At the r²SCAN with HSE06 band edges level, a tellurium vacancy in rhombohedral In6TeO12 in R-3 (remark: further charges may be stable) shows an unpaired-spin count for q = +4 of 2, an unpaired-spin count for q = +3 of 1, an unpaired-spin count for q = -1 of 1 and an unpaired-spin count for q = -2 of 0.00.

According to r²SCAN with HSE06 band edges, a magnesium vacancy in hexagonal Ti3Mg2O8 in P6_3mc (site 2b at 1/3 2/3 0) has an unpaired-spin count for q = +4 of 0.00, an unpaired-spin count for q = +3 of 1, an unpaired-spin count for q = +2 of 2 and an unpaired-spin count for q = -2 of 0.00.

At the r²SCAN with HSE06 band edges level, substitutional silicon on the boron site in trigonal Ba2BO3Br in P-3m1 shows an unpaired-spin count for q = +1 of 0.00, an unpaired-spin count for q = 0 of 1 and an unpaired-spin count for q = -1 of 0.00.

According to r²SCAN with HSE06 band edges, Al on Zr's site in PbZrO3 in Pbam has an unpaired-spin count for q = 0 of 1 and an unpaired-spin count for q = -1 of 0.00.